With r²SCAN+rVV10, we obtain for HgAl2Te4 [I-4] a magnetic moment per atom of 0.00 μB per atom.
With HSE06 with independent particles, at long wavelengths, we obtain for monoclinic Ti$_{2}$Si$_{2}$O$_{7}$ [C2/m] (wavelength: 589) an independent-particle refractive index n(λ → ∞) from the HSE06 band structure of 1.79 and a zero-frequency IPA birefringence from the HSE06 band structure of 0.080.
With r2SCAN, we obtain for Pr2Er3Se6 [C2/m] an intraband plasma energy at the r2SCAN level of 4.18 eV, a ρ(300 K) for 8 nm × 8 nm wire from r2SCAN of 48.4 μΩ·cm, a phonon contribution to the resistivity at 77 K (Ziman formula, r2SCAN meta-GGA) of 6.50 μΩ·cm, an electron transport lifetime τ$_{tr}$ at 300 K (Drude model, r2SCAN) of 8.3 fs, a temperature coefficient of the phonon-limited resistivity at 300 K in r2SCAN of 0.349 % per K and a resistivity ratio of the least conductive to the most conductive direction at the r2SCAN level of 1.60.
With Boltzmann equation in r²SCAN, we obtain for Ta2O5 [Pmmn] a fractional contribution of intermode tunnelling to κ$_{ph}$ at T = 300 K from the phonon Boltzmann equation in r2SCAN of 4.64 %, a lattice thermal conductivity anisotropy κ$_{max}$/κ$_{min}$ at 300 K (r2SCAN) of 3.68, a lowest directional κ$_{L}$ at 300 K (r2SCAN) of 4.78 W/m-K, a mode-averaged phonon linewidth normalized by frequency at 300 K with the r2SCAN meta-GGA of 2.7 % and a direction-averaged lattice contribution to the thermal conductivity at 300 K from Boltzmann transport theory at the r2SCAN level of 10.85 W/m-K. Experiment gives Ta2O5 (phase not stated) a thermal conductivity of 0.2 W/(m K) (thin film coating, photothermal displacement).
With r2SCAN, we obtain for trigonal Zn$_{2}$Au$_{2}$Ca$_{3}$P$_{4}$ [P-3m1] a shear elastic modulus of 41 GPa and a modulus of elasticity of 103 GPa.
Calculations on the (30-31) surface of TiW3P4 [P-6m2] with r2SCAN yield a surface energy of 2.26 J/m^2.
With isotropic Eliashberg theory in r²SCAN, we obtain for tetragonal GaBa$_{2}$ [I4/mmm] a r2SCAN superconducting transition temperature from isotropic Eliashberg theory including any spin-orbit correction of 0.2 K.
Calculations on Mn5Fe [Cmmm] with r2SCAN yield a largest local moment of 3.53 μB, a spontaneous magnetization of 0.00 T, a Fermi-level spin polarization magnitude of 0.00 % and a lowest energy among non-FM spin configurations, referenced to FM of -181 meV per magnetic atom.
With an independent-particle absorption spectrum (r²SCAN, shifted to HSE06's gap), we obtain for rhombohedral Bi$_{2}$SeS$_{2}$ [R-3m] a calculated energy of the absorption threshold above the fundamental gap of 0.53 eV, a birefringence value (Δn) at λ = 589 nm of 0.562 and a RI at 589 nm of 4.35.
Calculations on the (211) tetragonal MgAg$_{2}$GeS$_{4}$ surface [I-4] with r2SCAN yield a surface energy of 0.50 J/m^2.
Calculations on rhombohedral Ir$_{2}$Ac$_{4}$Cl [R-3m] with r²SCAN+D4 yield a bulk modulus K of 37 GPa.
With PBEsol, we obtain for Tm2CoIn8 [P4/mmm] a ρ$_{calc}$ of 9.07 g cm⁻³, an E$_{compound}$ − E$_{competing}$ phases of -2 meV/atom and a density of states at the Fermi level of 0.42 per eV per atom.
Calculations on monoclinic Mo$_{2}$La$_{5}$O$_{12}$ [C2] with r²SCAN+U yield a calculated minimum direct band gap of 1.52 eV and a calculated E$_{gap}$ with SO coupling of 1.41 eV.
Calculations on SmSbO4 [P21/c] with r²SCANh yield an ion-clamped dielectric constant of 3.90, a lowest zone-centre optical mode frequency of 67 1/cm and a maximum phonon frequency ω$_{max}$ at Γ (with NAC) of 805 1/cm.
Calculations on the (101) orthorhombic IrMnSi surface [Pnma] with r2SCAN yield a work function of 4.33 eV.
With r²SCAN+U, we obtain for monoclinic V$_{2}$ScO$_{6}$ [Cm] a lowest optical phonon frequency of 103 1/cm.